First-principles data

We ran DFT-LDA on the (100) surface of Ag3AsS4 (Pmn21) (15.5 Å film) and found that its ionization potential (IP) is 5.96 eV. We ran r²SCAN on the KAuCl2(100) surface (C2/m) (4.1 Å thick) and found that its ionization potential (IP) is 6.34 eV. We ran GGA-PBEsol on the (100) surface plane of calcium fluorotitanate (CaTiF6) (C2/m) (12.3 Å thick) and found that its ionization potential (IP) is 9.23 eV. We ran GGA-PBEsol on the (010) surface of SrH2PbO2Br2 (Cm) (4.0 Å film) and found that its ionization potential (IP) is 5.75 eV. When a (100) film of ordered Hg0.5Zn0.5Se (~11 Å thick ({10-10} of the parent hexagonal lattice), outermost Se replaced by Te) is calculated with PBEsol+D3(BJ), the ionization potential (IP) is 4.79 eV. We ran rev-vdW-DF2 on the KLiCu2Cl4(001) surface (I222) (8.0 Å thick) (remark: doubtful: the result may owe much to the strain of another method's geometry) and found that its ionization potential (IP) is 5.58 eV. When the (001) surface of MnTiF6 (Fm-3m) (4.0 Å film) is calculated with r²SCAN, the ionization potential (IP) is 7.05 eV. We ran GGA-PBEsol on the (110) surface plane of magnesium dicarbide (MgC2) (P42/mnm) (5.5 Å thick) and found that its ionization potential (IP) is 6.29 eV.